Within r²SCAN+rVV10//rev-vdW-DF2, NO adsorbate on NiAl(100), Al-terminated (remark: the same calculation in rev-vdW-DF2 missed its lab check on binding energies) is found to have a Gibbs free energy change on adsorption (harmonic) at 200 °C and 10 Pa of -2.84 eV, a Gibbs free energy change on adsorption (harmonic) at 300 °C and 10 Pa of -2.58 eV and a Gibbs free energy change on adsorption (harmonic) at 400 °C and 10 Pa of -2.32 eV.
Hf(NEtMe)4 adsorbed on hydroxylated monoclinic HfO2(-111), with 2.3 terminal OH, 2.3 bridging OH and 2.3 H2O per nm² (coverage 0.76 per nm², reacted: HfC12H33N4 (with H from the surface, on Hf and O)) was studied in RPBE-D3//r²SCAN+rVV10 (remark: not checked against measurements; other products may be lower), where its reactive chemisorption energy, gas-phase reference (negative = exothermic) equals -2.10 eV.
Within HSE06 on r²SCAN geometries, an O atom (bonded to 3 Ga at 1.85 to 1.96 Å) in amorphous GaZnO_x (Ga/Zn = 2/1) (quenched, defect-free, sample ID 6) (remark: such values missed their lab check; a learned potential made the glass) is found to have a ¹⁷O quadrupole coupling C_Q (eQV_zz/h) of 4.58 MHz.
Within LDA, tetragonal (P42/nmc) ZrO2 co-doped with 12.5 at.% Sc and 6.25 at.% Mo (cation basis) (0 GPa, Zr26Sc4Mo2O64 quasirandom supercell, single configuration) (remark: not checked against measurements) is found to have a smallest pseudocubic lattice constant of 5.018 angstrom, an intermediate pseudo-cubic cell parameter of 5.049 angstrom and a pseudocubic long-axis length of 5.083 angstrom.
Within HSE06-D3(BJ)//r²SCAN+rVV10, the reaction Si2Cl6 → SiCl3* + SiCl3* (dissociative adsorption; SiCl3 = trichlorosilyl) on unpassivated MgO(100) surface (in-plane supercell area 1.41 nm²) (remark: not checked against measurements; that state lies past the path's highest saddle) is found to have a precursor-state adsorption energy before reaction (negative = bound) of -2.37 eV.
Within GGA-PBEsol, the band of the C-C stretch of CH3 bonded to C (mixed with the N-C stretch of CH2 bonded to C and N; the lower in wavenumber of 2 such; 3 modes per cell) at the reacting site after the step Si-H* + Hf(NEtMe)4 → Si-Hf(NEtMe)3* + HNEtMe on H/Si(111) at 1 ML coverage (one H atop each surface Si) (1.2 nm² per periodic cell) (remark: not checked against measurements; the product may have lower forms; rough, from few k-points) is found to have an in-plane IR intensity per cell (x + y) of 140 km/mol.
An ordered monolayer of the alkyne C14H26 (R-C≡CH → RCC* + ½ H2, R = dodecyl) on unmodified silver (111) (2-molecule cell, 3.97 molecules/nm²) was studied in BEEF-vdW on rev-vdW-DF2 geometries (remark: not checked against measurements), where its grafting energy per molecule from the vapour onto the ungrafted surface (favourable when negative) equals -0.37 eV and its φ (uncoated substrate) equals 4.67 eV.
A Zn atom (bonded to 4 O; 3.98 Å from the defect) at an O vacancy holding two H (charge +2; as one H on metal and a hydroxyl; the missing O was bonded to 2 In and 1 Zn; nearest metals Zn at 1.9 Å, In at 2.0 Å, In at 2.0 Å, In at 3.2 Å and Zn at 3.9 Å) in amorphous In-Zn oxide (In:Zn = 1:2) was studied in r²SCAN (remark: such values missed their lab check; a learned potential made the glass), where its QCC C_Q for Zn-67 equals -17.6 MHz and its EFG asymmetry parameter η equals 0.26.
Within ωB97M-V/SMD//B3LYP-D4, the second transition state in the aqueous cleavage of the Si-O bond of Si(CH2CH2CF3)(CH3)2-OSiH3 (a cluster model of a silylated oxide or low-k film) by F⁻ (3 further explicit waters, etchant at 1 mol/L, associative path; at this point: Si-O breaks) is found to have a Si-O Wiberg bond order (bond to the leaving group) of 0.21, an IAO net charge q(Si) of the central atom of 1.58 e and a charge of the departing O atom in the intrinsic atomic orbital basis of -1.02 e.
Within r²SCAN, an O atom (bonded to 2 Ga and 1 Zn; 2.88 Å from the defect) at an O vacancy holding one H (charge +1; as H on metal; the missing O was bonded to 2 Ga and 1 Zn; nearest metals Ga at 1.5 Å, Ga at 2.1 Å, Zn at 2.3 Å, Ga at 3.3 Å and Ga at 3.4 Å) in amorphous GaZnO_x (Ga/Zn = 1/1) (remark: such values missed their lab check; a learned potential made the glass) is found to have a ¹⁷O quadrupole coupling C_Q (eQV_zz/h) of 5.57 MHz and an EFG asymmetry parameter η of 0.24.
the step CH3CH(CH3)OH* → CH3C(CH3)OH* + H* on hfac-precovered Ir(111) (1.9 hfac/nm²) (1.61 nm² cell, hfac: hexafluoroacetylacetonate) was studied in harmonic transition-state theory on RPBE//rev-vdW-DF2 (remark: the barrier may be too low, as DFT didn't follow the whole path; may be too fast, as any rise to the separated fragments isn't counted; the reactant is unbound in this method, so this means little), where its log10 of the forward rate constant in s⁻¹ at 200 °C equals 13.0, its log10 of the forward rate constant in s⁻¹ at 300 °C equals 13.1 and its log10 of the forward rate constant in s⁻¹ at 400 °C equals 13.1.
gaseous C2HF (name: fluoroacetylene) was studied in binary-encounter-Bethe (BEB) theory on G0W0 levels//ωB97X-D3(BJ) (remark: not checked against measurements), where its ionization rate constant Kiz for Maxwellian electrons at Te = 2 eV equals 8.2e-17 m³/s, its ionization rate constant Kiz for Maxwellian electrons at Te = 3 eV equals 7.5e-16 m³/s, its ionization rate constant Kiz for Maxwellian electrons at Te = 5 eV equals 5.3e-15 m³/s and its ionization rate constant Kiz for Maxwellian electrons at Te = 10 eV equals 3e-14 m³/s.
Within r²SCAN with HSE06 band edges + a hydrogenic model with r²SCAN's band mass, C on the As site in cubic AlGa7As8 (space group F-43m, cubic) (site 16e of an ordered alloy, neighbours 1×Al and 3×Ga, ⟨d⟩ = 2.45 Å) (remark: spin-orbit coupling matters here, and is left out; this method missed its lab check) is found to have a (0/-1) thermodynamic transition level above the valence band edge of 0.04 eV and a (0/-1) thermodynamic transition level below the conduction band edge of 1.45 eV.
Within rev-vdW-DF2, the band of the O-H stretch of OH bonded to two Al (the higher in wavenumber of 2 such; 2 modes per cell) at the reacting site before the step O-H* + Ru(EtCp)2 → O-Ru(EtCp)* + EtCpH on hydroxylated α-Al2O3(0001), with 15.3 bridging OH per nm² (1.4 nm² cell) is found to have a mean length of the bonds involved in the stretch of 0.968 angstrom.
An O atom (bonded to 1 Si at 1.65 Å, 1 Zr at 2.07 Å and 1 Hf at 2.47 Å; 3.6 Å from the defect's centre; at the interface) at an O vacancy with added 2 H (charge +2; 0.7 Å into the amorphous SiO2 from the interface) in a stack of orthorhombic Hf0.5Zr0.5O2(100) on amorphous SiO2 was studied in PBEsol ΔSCF on HSE06 geometries (remark: atoms' shifts narrowly missed their lab check; one small model of the interface; the alloy is an ordered stand-in; includes a wider rearrangement of the stack), where its O 1s core-level shift vs. the average line in pristine orthorhombic Hf0.5Zr0.5O2 equals 1.00 eV, its initial-state part of the O 1s CLS referenced to the defect-free o-Hf0.5Zr0.5O2 mean line equals 0.50 eV and its final-state part of the O 1s CLS vs. the mean line in the interior of defect-free o-Hf0.5Zr0.5O2 equals 0.50 eV.
Ga on As's site next to a vacancy of As in zinc-blende GaAs (space group F-43m) (net spin 1 μB at charge -2 and 0 μB at charge -3, in a metastable form at charge -2) was studied in HSE (remark: one charge is never the lowest (negative U); the same atoms are lower as another defect), where its ΔQ (-2/-3) equals 2.91 amu^½ Å and its largest single-atom relaxation between charge states -2 and -3 equals 0.15 angstrom.